Calculated properties

| compound | space group | case | method | remark | result |
|---|---|---|---|---|---|
| AlN in the NaCl (B1) structure containing 33.3% magnesium and 16.7% tantalum on the metal sites | - | zero stress, one Al₂₄Mg₁₆Ta₈N₄₈ special quasirandom structure (SQS) | HSE06 on r²SCAN+rVV10 geometries | this method missed its lab check | theoretical Eg (counting any defect levels) 2.1 eV |
| H₂ adsorbed on an isolated graphene sheet | - | coverage 0.77 × 10¹⁴ cm⁻², molecular state | RPBE-D3//r²SCAN+rVV10 | - | binding energy to the surface (negative if bound) -0.07 eV |
| bare, unpassivated (110) RuAl | - | C atom (bonded to H, C and S, and to Ru of the surface; one of 2 alike) of intact adsorbed thiophene, adsorbate coverage of 1.00 per nm² | RPBE ΔSCF on r²SCAN+rVV10 geometries | not checked against measurements; at best metastable, as a reacted form is lower | core-level C 1s binding-energy shift (relative to C bonded to H, C and S in gaseous thiophene, after adding the adsorbate-free surface's work function) -1.77 eV |
| Al-doped rutile TiO₂ with 1 Al replacing Ti and 1 interstitial H per 8 formula units | - | lowest-energy configuration found, (110) film epitaxially strained to IrO₂, space group P1, axes of the ideal rutile cell with a ≤ b | DFT-PBEsol | not checked against measurements; undoped rutile TiO2 comes out much too soft; includes local shifts around the defects | site-averaged Ti polar displacement δa 0.011 Å; b component of the average Ti polar displacement 0.026 Å; average c-axis polar displacement of titanium atoms 0.205 Å |
| NHN on the (0001) surface of ruthenium | - | - | optB88-vdW//rev-vdW-DF2 | the same calculation in rev-vdW-DF2 missed its lab check | formation energy (reference species: NH₃(g), H₂(g)) 1.10 eV |
| substitutional In at a site 1.5 Å below the W(100) surface | - | - | BEEF-vdW on rescaled rev-vdW-DF2 geometries | the same calculation in rev-vdW-DF2 missed its lab check on pure metals | substitutional impurity formation energy (μ_In set by gaseous InH₃ minus 3/2 H₂, μ_W by bulk solid W) -0.50 eV; segregation energy relative to the equivalent site 4.6 Å below the surface (negative if this site is favored) -0.88 eV |
| a-In-Zn-O (cation ratio In:Zn = 1:1) | - | O atom (neighbours In at 2.09 Å (which has 5 O), In at 2.19 Å (6 O), In at 2.28 Å (6 O), In at 2.34 Å (5 O); 2.37 Å from the defect) at an O vacancy (charge +2; the missing O was bonded to 3 In and 1 Zn; nearest metals Zn at 2.1 Å, In at 2.2 Å, In at 2.5 Å, In at 2.7 Å and Zn at 3.4 Å) | DFT-r2SCAN | such values missed their lab check; a learned potential made the glass | electric quadrupole coupling constant C_Q of the O-17 nucleus -3.31 MHz; electric field gradient asymmetry parameter 0.53 |
| A15 Ta₃Sn | - | r2SCAN-relaxed structure | DFT-r2SCAN | - | ballistic-limit conductance per cross-sectional area, current crossing the (001) plane 0.655 ×10¹⁵ S/m²; ballistic-limit conductance per cross-sectional area, current crossing the (110) plane 0.696 ×10¹⁵ S/m²; ballistic-limit conductance per cross-sectional area, current crossing the (111) plane 0.704 ×10¹⁵ S/m² |
| gaseous MnI(CO)3 | - | name: tricarbonyliodomanganese | ωB97M-V without VV10//ωB97X-D3(BJ) | a ground state's spin is unsure | total dipole moment 1.55 D |
| a-In–Ga–Zn–O with cation ratio In:Ga:Zn = 1:2:1 | - | O atom (bonded to 2 Ga and 1 Zn; to 1 In and 2 Zn without the defect; 3.52 Å from the defect) at interstitial H (charge -1; as a hydroxyl; nearest metals Ga at 2.3 Å, In at 2.4 Å, Ga at 2.6 Å, Zn at 2.6 Å and In at 2.6 Å) | LAK on r²SCAN geometries | such values missed their lab check; a learned potential made the glass; metals trap two of the electrons, and in HSE06 such forms are almost never as stable as charge +1; includes a lasting rearrangement of the glass | electric quadrupole coupling constant C_Q of the O-17 nucleus 4.93 MHz |
| deposition of solid Mo from gaseous MoI₄ and SiH(CH₃)₃ by MoI₄ + 4 SiH(CH₃)₃ → Mo + 4 SiI(CH₃)₃ + 2 H₂, with all other species gaseous | - | - | ωB97M-V with measured sublimation enthalpies | this method missed its lab check | 298 K reaction enthalpy -3.93 eV |
| antipolar ZrO₂ (orthorhombic, Pbca, No. 61) with cation-site occupancies of 6.25% Y and 3.12% Si and a compensating O-site vacancy fraction of 1.56% | - | zero stress, one Zr₂₉Y₂SiO₆₃ special quasirandom structure (SQS) | DFT-PBEsol | not checked against measurements | relative energy with respect to the ferroelectric Pca2_1 phase -1.3 meV per formula unit |
| Si(111), with one H on each top Si atom | - | etch step (*Si)Si(OH)3 + H2O2(g) → *Si(OH) + Si(OH)4(g) (H2O2 breaking the last Si-Si back bond; once the site has reacted with 2 H2O), 1.15 nm² cell | rev-vdW-DF2//r²SCAN+rVV10 | not checked against measurements; may include the relief of strain in an etched pit | reaction energy ΔEr (free reactants → free products) -4.86 eV |
| amorphous SiO₂ structure of typical density obtained via bond-switching moves | - | one He atom, single-cell bottleneck in a ring containing 11 silicon and 11 oxygen atoms, center-to-nearest-atom distance 2.53 Å in the pristine glass, closest approach 2.57 Å between He and O | rev-vdW-DF2 on r²SCAN+rVV10 geometries | the same calculation in r2SCAN+rVV10 missed its lab check on average over such films; the glass is a bond-switching model | permeation activation energy EP (maximum along the most favorable pathway through the glass, measured from the free gas) 0.05 eV; Ea for diffusion (highest transition state on the easiest route through the glass vs. the most stable site) 0.10 eV |
| fragmentation of adsorbed SiH₂I₂ into adsorbed SiH₂I and one iodine adatom on the Si-terminated (112) face of tetragonal MoSi₂ with silicon predeposited at an areal density of 16.9 atoms/nm² | - | cell cross-section 1.24 nm^2 | harmonic transition-state theory on RPBE//rev-vdW-DF2 | the surface itself rearranges; the layer rearranges into a lower form than its reference; the layer has a lower arrangement that the search missed; counts from the reactant's rearranged layer | log10 of the site-normalized backward rate constant in s⁻¹ at unit coverages, 300 °C -3.5 |
| InAs (F-43m) with C on 3.7% of the In sites (6.6×10²⁰ cm⁻³) | - | periodic array of neutral dopants, at the undoped r2SCAN+rVV10 lattice, no spin-orbit coupling | TASK on r²SCAN geometries | not checked against measurements; its carriers are neither clearly free nor bound | energy shift of the top of the valence band on doping, with the cores of the host atoms lined up -0.022 eV; unfolded weight at the valence band edge Ev 94 %; C-projected weight of the valence-band edge 0.3 % |
| BN | F-43m | vacancy of B, charge -3, atom: B with 4 N at 1.46 to 1.62 Å, 2.5 Å from the defect | r²SCAN ΔSCF | such values missed their lab check, which had only other elements | EB(B 1s) − EB(B 1s, perfect crystal) -2.30 eV; initial-state component of the boron 1s XPS chemical shift, referenced to the defect-free host -2.32 eV; final-state contribution to the B 1s core-level shift relative to the perfect crystal 0.02 eV |
| isolated Bi atom on unsupported graphene with a divacancy whose rim has 4 C sites occupied by O | - | - | HSE06+rVV10 on r²SCAN+rVV10 geometries | not checked against measurements; assumes that the spin changes freely | penetration barrier through the sheet from the landing site 2.33 eV |
| an isolated pair of neutral Cl and Au atoms | - | lowest electronic state found, relative to the separate atoms | scalar-relativistic LDA | not checked against measurements | interaction energy at a separation of 0.3 Å 7806.1 eV; interaction energy at a separation of 0.35 Å 5247.0 eV; interaction energy at a separation of 0.4 Å 3637.6 eV; interaction energy at a separation of 0.45 Å 2573.9 eV; interaction energy at a separation of 0.5 Å 1862.8 eV; interaction energy at a separation of 0.6 Å 1042.0 eV |
| gas-phase adduct of IrCl(CO)₃ with HCOOH preceding protonolysis to Ir(HCOO)(CO)₃ and HCl | - | singlet spin state | PW6B95-D3(BJ)//ωB97X-D3(BJ) | not checked against measurements | H_rel (298 K, separated reactants as zero) -29.6 kJ mol⁻¹ |
| gas-phase dissociative ionization e⁻ + Pt(CO)2(NCMe) → Pt(CO)2 + MeCN⁺ + 2 e⁻ | - | NCMe: acetonitrile | B2GP-PLYP-D3(BJ)//ωB97X-D3(BJ) | not checked against measurements | thermochemical threshold Eth(0 K) 12.52 eV |
| H on Se's site in free-standing monolayer 2H-WSe2 | - | - | r²SCAN+rVV10 | - | charge state with the lowest formation energy at midgap EF 0.00 e |
| gaseous TiCl(OMe)2 | - | name: chlorodimethoxotitanium | PBE0-D3(BJ)//ωB97X-D3(BJ) | not checked against measurements | first vertical ionization energy 7.63 eV; adiabatic ionisation energy 7.36 eV; vertical electron affinity 0.22 eV |
| the gas-phase silylation Si(OCH3)4 + SiH4 → CH3OSi(OCH3)(SiH3)OCH3 + CH3OH | - | - | transition-state theory with Eckart tunneling on r²SCAN-D4//ωB97X-D3(BJ) | not checked against measurements | base-10 logarithm of the limiting high-pressure rate constant k∞ in cm³ molecule⁻¹ s⁻¹ at 100 °C -47.7; base-10 logarithm of the limiting high-pressure rate constant k∞ in cm³ molecule⁻¹ s⁻¹ at 200 °C -40.3; base-10 logarithm of the limiting high-pressure rate constant k∞ in cm³ molecule⁻¹ s⁻¹ at 300 °C -35.5; base-10 logarithm of the limiting high-pressure rate constant k∞ in cm³ molecule⁻¹ s⁻¹ at 400 °C -32.0 |
| gas-phase ion-pair formation e⁻ + FeCp(CO)2 → FeCp(CO)⁻ + CO⁺ + e⁻ | - | - | PBE0-D3(BJ)//ωB97X-D3(BJ) | not checked against measurements | thermochemical threshold Eth(0 K) 14.75 eV |
| vacancy of As beside a vacancy of As in free-standing monolayer arsenene (buckled honeycomb) | - | - | dielectric-dependent range-separated hybrid r²SCAN | a charge is only barely stable | charge state with the lowest formation energy at midgap EF 0.00 e; highest stable charge state 1 e; lowest stable charge state -1 e |
| interstitial H in amorphous InGaZnO4 of low density (5.53 g/cm³) | - | 168-atom sample no. 6 | r²SCAN + transition-state theory | a learned potential made the glass; the activation energy is too high, to judge by measurements | Ea from an Arrhenius fit of the defect diffusivity over 100–400 °C, charge state +1 1.24 eV; Arrhenius pre-exponential of the diffusivity as log10(D0 in cm²/s), q = +1, T = 100–400 °C -3.1 |
| cyclic adsorbate cyclo[CCCCHCHCH] on a Rh(211) slab | - | - | rev-vdW-DF2 | - | nearest surface Rh distance from adsorbate C 1.96 Å; longest C-C bond length in the adsorbate 1.44 Å; intra-adsorbate C–H bond length 1.09 Å |
| a-In–Ga–Zn–O with cation ratio In:Ga:Zn = 2:1:1 | - | O atom (bonded to 1 In, 1 Ga and 1 Zn; 2.72 Å from the defect) at an O vacancy holding one H (charge -1; as H on metal; the missing O was bonded to 1 In and 2 Ga; nearest metals Ga at 1.9 Å, In at 2.0 Å, Ga at 2.7 Å, Zn at 3.1 Å and Zn at 3.3 Å) | DFT-r2SCAN | not checked against measurements; a learned potential made the glass; it may ionize in a larger cell; metals trap two of the electrons, and in HSE06 such forms are almost never as stable as charge +1; without the cell's charged background, about 0.2 eV higher per unit of positive charge; with the core hole its sign may differ | O 1s binding energy shift without final-state effects, relative to the O average in the defect-free film -0.26 eV; initial-state O 1s core-level shift (CLS) from the same atom's binding energy in the pristine structure 0.07 eV |
| substitutional Cl on W sites at the WSi₂(110)/TaN(0001) interface (tetragonal WSi₂, Ta-terminated WC-type TaN) | - | one solute per 0.71 nm² of interface, lattice-matched at 4:9 surface cells with a 0.2° twist, mismatch strain of 3.1% and 2.3% taken up by TaN | DFT-r2SCAN | not checked against measurements; an idealized interface, with no sites tried inside the TaN; the host has moments that may be an artifact; the conductor would break within itself first | solute energy on the TaN fracture surface minus that on a substitutional site in bulk WSi₂ -8.50 eV |
| reaction CH₃CH(CH₃)O* + NH₃* → CH₃CH(CH₃)OH* + NH₂* on the N/Ti-terminated TiN(100) surface | - | - | harmonic transition-state theory on optB88-vdW//rev-vdW-DF2 | the same calculation in rev-vdW-DF2 missed its lab check on barriers; the saddle has no imaginary mode on a rigid slab; a lower minimum than the products' lies just after the saddle | log10 of the site-normalized backward rate constant in s⁻¹ at unit coverages, 300 °C 13.1 |
| a-In–Ga–Zn–O with cation ratio In:Ga:Zn = 1:1:4 | - | nearest metal to an H on metal at an O vacancy holding one H (charge -1; with two electrons trapped on metals) | LAK on r²SCAN geometries | such values missed their lab check; a learned potential made the glass; most sites may ionize in a larger cell; some sites include a lasting rearrangement of the glass; most sites are probably less stable than at charge +1 | magnitude of the strongest ⁷¹Ga NMR quadrupolar coupling C_Q among 4 such Ga sites 24.1 MHz; 1σ spread of the ⁷¹Ga NQCC (C_Q, absolute value) across 4 Ga-occupied sites 5.6 MHz |